First-principles data

r²SCAN+rVV10 gives U2BaRb2S7 (I4/mmm) a mean Bader charge on rubidium atoms of 0.84 e, a mean Bader charge on barium atoms of 1.58 e, a mean Bader charge on uranium atoms of 2.15 e and a mean Bader charge on sulfur atoms of -1.08 e.
r²SCAN predicts that Bi2MgPdO6 (P21/c) has a mean Bader charge on bismuth atoms of 1.95 e, a mean Bader charge on magnesium atoms of 1.76 e, a mean Bader charge on palladium atoms of 1.47 e and a mean Bader charge on oxygen atoms of -1.19 e.
r²SCAN gives Al3Zn4AgY2 (P-4m2) a mean Bader charge on yttrium atoms of 1.65 e, a mean Bader charge on silver atoms of -0.78 e, a mean Bader charge on zinc atoms of -1.18 e and a mean Bader charge on aluminum atoms of 0.73 e.
r²SCAN predicts that CaGa2P2 (R-3m) has a mean Bader charge on calcium atoms of 1.43 e, a mean Bader charge on gallium atoms of 0.63 e and a mean Bader charge on phosphorus atoms of -1.35 e.
r²SCAN predicts that Rh2MnNa3S6 (C2/m) has a mean Bader charge on sodium atoms of 0.85 e, a mean Bader charge on manganese atoms of 1.34 e, a mean Bader charge on rhodium atoms of 0.64 e and a mean Bader charge on sulfur atoms of -0.87 e.
r²SCAN predicts that Y4Ta2Sn3C3 (C2/c) has a mean Bader charge on yttrium atoms of 1.65 e, a mean Bader charge on tantalum atoms of 1.40 e, a mean Bader charge on tin atoms of -1.02 e and a mean Bader charge on carbon atoms of -2.11 e.
r²SCAN gives AuPd2Mg3Sc3 (P-62m) a mean Bader charge on scandium atoms of 1.53 e, a mean Bader charge on magnesium atoms of 1.44 e, a mean Bader charge on palladium atoms of -2.83 e and a mean Bader charge on gold atoms of -3.27 e.
r²SCAN predicts that La2Bi2O7 (P21) has a mean Bader charge on lanthanum atoms of 2.19 e, a mean Bader charge on bismuth atoms of 2.22 e and a mean Bader charge on oxygen atoms of -1.26 e.
r²SCAN+rVV10 gives C10H16N2O9S3 (P-1) a mean Bader charge on carbon atoms of 0.47 e, a mean Bader charge on hydrogen atoms of 0.11 e, a mean Bader charge on oxygen atoms of -1.31 e, a mean Bader charge on nitrogen atoms of -1.28 e and a mean Bader charge on sulfur atoms of 2.63 e.
r²SCAN gives Pd4ZrCa3 (P4/mmm) a mean Bader charge on calcium atoms of 1.33 e, a mean Bader charge on zirconium atoms of 1.65 e and a mean Bader charge on palladium atoms of -1.41 e.
r²SCAN+rVV10 gives SnAg2BaAs (I4mm) a mean Bader charge on barium atoms of 1.30 e, a mean Bader charge on silver atoms of -0.19 e, a mean Bader charge on tin atoms of -0.07 e and a mean Bader charge on arsenic atoms of -0.84 e.
r²SCAN predicts that ZnIr3Y2Ge4 (P-4m2) has a mean Bader charge on yttrium atoms of 1.80 e, a mean Bader charge on iridium atoms of -1.39 e, a mean Bader charge on zinc atoms of 0.26 e and a mean Bader charge on germanium atoms of 0.08 e.
r²SCAN+rVV10 predicts that C20H14Te2 (C2/c) has a mean Bader charge on carbon atoms of -0.06 e, a mean Bader charge on hydrogen atoms of 0.05 e and a mean Bader charge on tellurium atoms of 0.26 e.
r²SCAN+rVV10 gives CsTl2U3S8 (Cm) a mean Bader charge on cesium atoms of 0.84 e, a mean Bader charge on thallium atoms of 0.58 e, a mean Bader charge on uranium atoms of 2.14 e and a mean Bader charge on sulfur atoms of -1.05 e.
r²SCAN predicts that FeZr6Sb2 (P-62m) has a mean Bader charge on zirconium atoms of 0.97 e, a mean Bader charge on iron atoms of -2.13 e and a mean Bader charge on antimony atoms of -1.84 e.
r²SCAN+U predicts that Cu8Fe2O21P4 (C2/m) has a mean Bader charge on copper atoms of 1.28 e, a mean Bader charge on iron atoms of 1.99 e, a mean Bader charge on phosphorus atoms of 3.88 e and a mean Bader charge on oxygen atoms of -1.42 e.
r²SCAN gives Au5Ba6Sb (Immm) a mean Bader charge on barium atoms of 1.25 e, a mean Bader charge on gold atoms of -1.19 e and a mean Bader charge on antimony atoms of -1.56 e.
r²SCAN predicts that Mn2CeSi2 (I4/mmm) has a mean Bader charge on cerium atoms of 1.46 e, a mean Bader charge on manganese atoms of 0.33 e and a mean Bader charge on silicon atoms of -1.07 e.
r²SCAN gives K3HoSi3O9 (Pmn21) a mean Bader charge on potassium atoms of 0.87 e, a mean Bader charge on holmium atoms of 2.27 e, a mean Bader charge on silicon atoms of 3.31 e and a mean Bader charge on oxygen atoms of -1.65 e.
r²SCAN gives Ac2LiSbO6 (C2/m) a mean Bader charge on lithium atoms of 0.91 e, a mean Bader charge on actinium atoms of 2.29 e, a mean Bader charge on antimony atoms of 2.99 e and a mean Bader charge on oxygen atoms of -1.41 e.
r²SCAN predicts that PdRhNb2 (P4/mmm) has a mean Bader charge on niobium atoms of 0.96 e, a mean Bader charge on rhodium atoms of -1.02 e and a mean Bader charge on palladium atoms of -0.91 e.
r²SCAN predicts that ZnLaAsN (P6_3mc) has a mean Bader charge on lanthanum atoms of 1.85 e, a mean Bader charge on zinc atoms of 0.64 e, a mean Bader charge on arsenic atoms of -0.94 e and a mean Bader charge on nitrogen atoms of -1.55 e.
r²SCAN+rVV10 predicts that K2U2TiSe6 (C2/m) has a mean Bader charge on potassium atoms of 0.81 e, a mean Bader charge on uranium atoms of 1.91 e, a mean Bader charge on titanium atoms of 1.58 e and a mean Bader charge on selenium atoms of -1.17 e.
r²SCAN predicts that Cu2Ca3O5 (Immm) has a mean Bader charge on calcium atoms of 1.56 e, a mean Bader charge on copper atoms of 0.98 e and a mean Bader charge on oxygen atoms of -1.33 e.
r²SCAN predicts that AlNiSc4 (F-43m) has a mean Bader charge on scandium atoms of 1.18 e, a mean Bader charge on nickel atoms of -2.68 e and a mean Bader charge on aluminum atoms of -1.73 e.
r²SCAN predicts that GaNb4Se8 (F-43m) has a mean Bader charge on gallium atoms of 1.08 e, a mean Bader charge on niobium atoms of 1.45 e and a mean Bader charge on selenium atoms of -0.86 e.
r²SCAN+rVV10 predicts that AgKPo (P4/nmm) has a mean Bader charge on potassium atoms of 0.76 e, a mean Bader charge on silver atoms of 0.04 e and a mean Bader charge on polonium atoms of -0.81 e.
r²SCAN gives YMnAlS4 (Imma) a mean Bader charge on yttrium atoms of 2.03 e, a mean Bader charge on manganese atoms of 1.30 e, a mean Bader charge on aluminum atoms of 2.34 e and a mean Bader charge on sulfur atoms of -1.42 e.
r²SCAN+rVV10 predicts that C10H12CdN2O8S2 (P2_1/c) has a mean Bader charge on nitrogen atoms of -1.33 e, a mean Bader charge on hydrogen atoms of 0.29 e, a mean Bader charge on cadmium atoms of 1.40 e, a mean Bader charge on carbon atoms of 0.18 e, a mean Bader charge on oxygen atoms of -1.37 e and a mean Bader charge on sulfur atoms of 3.43 e.
r²SCAN+rVV10 gives RhY4TeSe2 (P2/m) a mean Bader charge on yttrium atoms of 1.71 e, a mean Bader charge on rhodium atoms of -2.31 e, a mean Bader charge on tellurium atoms of -1.47 e and a mean Bader charge on selenium atoms of -1.53 e.
r²SCAN gives Ir5TiY4 (P4/mmm) a mean Bader charge on yttrium atoms of 1.67 e, a mean Bader charge on titanium atoms of 1.61 e and a mean Bader charge on iridium atoms of -1.66 e.
r²SCAN predicts that NiRuZnAl (F-43m) has a mean Bader charge on nickel atoms of -0.63 e, a mean Bader charge on ruthenium atoms of -1.59 e, a mean Bader charge on zinc atoms of 0.30 e and a mean Bader charge on aluminum atoms of 1.91 e.